DFT results

When Ni$_{6}$CoFeB$_{4}$ [Amm2] is calculated with PBEsol, the average bond length from Fe to its 15 closest atoms is 2.443 Å.
When Ni$_{3}$CoFe$_{4}$B$_{4}$ [Amm2] is calculated with PBEsol, the average bond length from Fe to its 15 closest atoms is 2.448 Å.